Simulation summary

## Tc₄ZrGe₂ (space group Cmmm)
r2SCAN meta-GGA results
bulk modulus B_0: 200 GPa